Calculated properties

CrO3 (Ama2), neutral Cr vacancy, 32-atom cell | optB86b-vdW+U | net magnetic moment of the simulation cell (spin only): 0.000 μB | max. atomic spin moment m$_{s}$: 0.630 μB
1T-TiTe$_{2}$, freestanding sheet, 1 layer | LDA | near-Fermi-level density of states (DOS, window half-width ≈ 0.2 eV): 0.514 states/eV per atom